First-principles data

orthorhombic RbZnScSe₃ in Cmcm, element: Zn by r2SCAN, initial state alone => mean initial-state estimate of the Zn 2p3/2 binding energy 1020.28 eV, range of the initial-state estimates of Zn 2p3/2 over the sites 0.00 eV
orthorhombic Mg₂CdZn₂Se₅ in Imm2, element: Zn by r2SCAN, initial state alone => mean initial-state estimate of the Zn 2p3/2 binding energy 1019.86 eV, range of the initial-state estimates of Zn 2p3/2 over the sites 0.00 eV